First-principles data

| Formula | Space group | Theory | Result |
|---|---|---|---|
| orthorhombic Al2CO | Pna21, #33 | r2SCAN | most intense Raman peak 449 1/cm; percentage contribution of the strongest mode to the total integrated Raman intensity 34; scattering efficiency of the most intense Raman band 250 ×10⁻⁹ per cm per sr; Raman scattering efficiency integrated over the whole spectrum 740 ×10⁻⁹ per cm per sr; average high-frequency dielectric constant ε∞ 4.92 |
| monoclinic Ag2In2Te3Se | C2, #5 | HSE06+SOC | σ/τ (undoped, best-conducting axis, 600 K) 0.0014 ×10¹⁸ per Ω m s; σ/τ (undoped, best-conducting axis, 900 K) 0.033 ×10¹⁸ per Ω m s; electrical conductivity divided by relaxation time (undoped, second-best conducting axis, 600 K) 0.0012 ×10¹⁸ per Ω m s; electrical conductivity divided by relaxation time (undoped, second-best conducting axis, 900 K) 0.029 ×10¹⁸ per Ω m s; relaxation-time-normalized conductivity at 600 K (undoped, third-highest principal value) 0.0012 ×10¹⁸ per Ω m s; relaxation-time-normalized conductivity at 900 K (undoped, third-highest principal value) 0.029 ×10¹⁸ per Ω m s |